First-principles data

Task: estimate the r²SCAN+rVV10 result for an α-In2Se3-type monolayer of Al2Se3 in its polar form (the polar form is taken with its fourfold metal below and sixfold above, in an applied vertical field D/ε0, positive upward, atoms held fixed) (remark: not checked against measurements).
Answer: slope of the potential step versus applied field (out-of-plane electronic polarizability per unit area divided by ε_0) 7.83 Å